BaSrIrO4 (barium strontium iridium oxide) (space group I4mm, #107) by PW91 (remark: doubtful: it includes the strain energy of another functional's geometry) => ΔH_f -2.06 eV atom⁻¹
HfTi2VO8 (hafnium titanium vanadium oxide) (space group Pm, #6) by DFT (PBEsol) => ΔH_f -2.99 eV atom⁻¹
PdIrGe (palladium iridium germanide) (space group P4/nmm, #129) by SCAN => ΔH_f -0.29 eV atom⁻¹
CoIrPAs (space group Pmm2, #25) by TPSS (remark: doubtful: it includes the strain energy of another functional's geometry) => ΔH_f -0.19 eV atom⁻¹
TaNbC2 (tantalum niobium carbide) (space group Pmm2, #25) by optB86b-vdW (remark: doubtful: it includes the strain energy of another functional's geometry) => ΔH_f -0.25 eV atom⁻¹
Cd5SSe4 (space group R3m, #160) by DFT (LDA) => ΔH_f -0.55 eV atom⁻¹
Ga2AsCl (space group Pmn21) by DFT (PBEsol) => ΔH_f -0.29 eV atom⁻¹
TiTaSi2 (space group R-3m) by DFT (r2SCAN) => ΔH_f -0.28 eV atom⁻¹
AuBiS2 (gold bismuth sulfide) (space group P3m1, #156) by PET-OMAD-S (machine-learned potential) => ΔH_f 0.01 eV atom⁻¹
Ag2In (space group P63/mmc) by DFT (PBEsol) => ΔH_f -0.03 eV atom⁻¹
PbTiTa2Se8 (lead titanium tantalum selenide) (space group Cm, #8) by DFT (PBEsol) => ΔH_f -0.57 eV atom⁻¹
Ga6As (gallium arsenide) (space group R-3m, #166) by PW91 (remark: doubtful: it includes the strain energy of another functional's geometry) => ΔH_f 0.02 eV atom⁻¹
Li2W3O9 (lithium tungsten oxide) (space group P-3m1, #164) by DFT (PBE) (remark: doubtful: it includes the strain energy of another functional's geometry) => ΔH_f -2.20 eV atom⁻¹
SnTeO4 (space group Cmmm) by DFT (LDA) (remark: doubtful: it includes the strain energy of another functional's geometry) => ΔH_f -1.55 eV atom⁻¹
SiGe (space group P3m1) by SevenNet-l3i5 (machine-learned potential) => ΔH_f 0.02 eV atom⁻¹
MgPdZn2 intermetallic (space group Fm-3m, #225) by PET-OMat-S (machine-learned potential) => ΔH_f -0.37 eV atom⁻¹